Simulation summary

Within HSE06 hybrid DFT, a (100)-oriented surface of MgNiP (space group P4/nmm) (slab thickness = 7.5 Å) (remark: doubtful: it includes the strain energy of another functional's geometry) is found to have a specific surface energy of 1.12 J/m². Within MACE-MPA-0 (machine-learned potential), Hf3Se (space group I-4) is found to have a ΔEf of -0.58 eV/atom.